PET-MAD-S 1.6 (machine-learned potential) predicts that Cd₂Hg₂S₂SeTe [Pm] has a shear modulus (Hill average) of 13.69 GPa, a Young's modulus (Hill average) of 37.57 GPa, a highest zone-centre vibration of the computed cell of 259.6 cm⁻¹, an energy of mixing from Cd2Hg2Se3Te and Cd2Hg2S3Te in the Pm structure of 0.339 meV/atom, a Poisson's ratio (Hill average) of 0.372 and a longitudinal speed of sound in a polycrystal of 3.229 km/s.
mBEEF predicts that Ta3Ti2 [I4/mmm] has a volume of 17.0 Å³/atom.
r2SCAN gives Zn4S3Te [R3m] (-4.5% uniaxial strain along [0001], other dimensions held) (remark: without LO-TO splitting) a top optical phonon of 359 cm-1.
r2SCAN predicts that I₃InNa₂ [Immm] (remark: without LO-TO splitting) has a top optical phonon of 136 cm-1.